Computed values

Within r²SCAN, tetragonal BaMg6Ge2 in P4/mmm is found to have a bulk resistivity times mean free path along the axis where the product is largest of 23.1 ×10⁻¹⁶ Ω m².
Within r²SCAN, ScMnCoC2 in I-4m2 is found to have a bulk resistivity times mean free path along the axis where the product is largest of 12.3 ×10⁻¹⁶ Ω m².
rhombohedral Ce2YNi2Si2 in R-3m was studied in r²SCAN, where its bulk resistivity times mean free path along the axis where the product is largest equals 32.0 ×10⁻¹⁶ Ω m² and its current spin polarization equals 11 %.
tetragonal FeNi2Au in I4/mmm was studied in r²SCAN, where its bulk resistivity times mean free path along the axis where the product is largest equals 10.9 ×10⁻¹⁶ Ω m² and its current spin polarization equals 53 %.
tetragonal ZrTi2PdN in P4/mmm was studied in r²SCAN, where its bulk resistivity times mean free path along the axis where the product is largest equals 16.3 ×10⁻¹⁶ Ω m².
hexagonal Sc6FeTe2 in P-62m was studied in r²SCAN, where its bulk resistivity times mean free path along the axis where the product is largest equals 42.5 ×10⁻¹⁶ Ω m² and its current spin polarization equals 17 %.
Within r²SCAN, monoclinic Ti4Mo2C3P3 in C2/c is found to have a bulk resistivity times mean free path along the axis where the product is largest of 28.4 ×10⁻¹⁶ Ω m².
orthorhombic Ag5F in Cmmm was studied in r²SCAN, where its bulk resistivity times mean free path along the axis where the product is largest equals 20.8 ×10⁻¹⁶ Ω m².
Within r²SCAN, orthorhombic Sc6Co2Ge in Immm is found to have a bulk resistivity times mean free path along the axis where the product is largest of 84.2 ×10⁻¹⁶ Ω m².
rhombohedral Sn3Bi2Sb6 in R-3m was studied in r²SCAN+rVV10, where its bulk resistivity times mean free path along the axis where the product is largest equals 53.5 ×10⁻¹⁶ Ω m².
Within r²SCAN, tetragonal La2RhAu3Al4 in P-4m2 is found to have a bulk resistivity times mean free path along the axis where the product is largest of 51.1 ×10⁻¹⁶ Ω m².
tetragonal CaMg4Au2 in P42/mnm was studied in r²SCAN, where its bulk resistivity times mean free path along the axis where the product is largest equals 19.1 ×10⁻¹⁶ Ω m².
tetragonal Pd14ZnBi in P4/mmm was studied in r²SCAN, where its bulk resistivity times mean free path along the axis where the product is largest equals 11.8 ×10⁻¹⁶ Ω m².
monoclinic Y2Ir3Al9 in C2/c was studied in r²SCAN, where its bulk resistivity times mean free path along the axis where the product is largest equals 43.6 ×10⁻¹⁶ Ω m².
Within r²SCAN, rhombohedral YbCo3 in R-3m is found to have a bulk resistivity times mean free path along the axis where the product is largest of 23.0 ×10⁻¹⁶ Ω m² and a current spin polarization of 71 %.
orthorhombic Ag2ICl2 in Immm was studied in r²SCAN+rVV10, where its bulk resistivity times mean free path along the axis where the product is largest equals 362 ×10⁻¹⁶ Ω m².
tetragonal Ce2CrIrP2O2 in P-4m2 was studied in r²SCAN, where its bulk resistivity times mean free path along the axis where the product is largest equals 62.7 ×10⁻¹⁶ Ω m² and its current spin polarization equals -38 %.
Within r²SCAN, hexagonal Sc3Ni2CuAl3 in P-62m is found to have a bulk resistivity times mean free path along the axis where the product is largest of 19.6 ×10⁻¹⁶ Ω m².
rhombohedral Ta4Nb2Fe7 in R-3m was studied in r²SCAN, where its bulk resistivity times mean free path along the axis where the product is largest equals 45.4 ×10⁻¹⁶ Ω m².
Sr2AuSi2 in C2/m was studied in r²SCAN, where its bulk resistivity times mean free path along the axis where the product is largest equals 65.4 ×10⁻¹⁶ Ω m².
Within r²SCAN, BaAuAl2 in R-3m is found to have a bulk resistivity times mean free path along the axis where the product is largest of 35.4 ×10⁻¹⁶ Ω m² and a current spin polarization of 2 %.
monoclinic Pd3Zn7 in C2/m was studied in r²SCAN, where its bulk resistivity times mean free path along the axis where the product is largest equals 11.1 ×10⁻¹⁶ Ω m².
monoclinic NiIr3Ge4 in Pm was studied in r²SCAN, where its bulk resistivity times mean free path along the axis where the product is largest equals 55.8 ×10⁻¹⁶ Ω m².
tetragonal CaLaRu2Sn2 in P4mm was studied in r²SCAN, where its bulk resistivity times mean free path along the axis where the product is largest equals 36.5 ×10⁻¹⁶ Ω m².